As2 Ba5 O1 Se1 in P4/mmm, no. 123 was studied in PBEsol, where its C33 equals 77.28 GPa, its C44 equals 18.17 GPa, its ν (Hill average) equals 0.264, its polycrystalline longitudinal sound velocity equals 3.701 km/s, its polycrystalline transverse sound velocity equals 2.096 km/s and its θ_D from elastic constants equals 215.5 K.
Within HSE06, Al4 Nb1 Ru5 in P4/mmm, no. 123 is found to have a C33 of 411.1 GPa, a C44 of 113.2 GPa, a ν (Hill average) of 0.269, a polycrystalline longitudinal sound velocity of 6.832 km/s, a polycrystalline transverse sound velocity of 3.841 km/s and a θ_D from elastic constants of 531.8 K.